DFT results

With HSE, we obtain for a nearest-neighbor H_{i}–H_{i} pair in rutile (TiO2) (charge +1, spin 1/2, about C1 symmetry, nucleus: Ti with 6 O at 1.99 to 2.04 Å, with the most spin) (remark: hardly checked against measurements for such a metal; this charge is never the stable one; much of the isotropic part may be the PAW potential's error; the orbital term is left out, and may be large) an A_iso(⁴⁷Ti) of 29.7 MHz.